cubic pyrochlore Cd2O7Re2 by vdW-DF-cx => local spin moment on Re 0.00 μB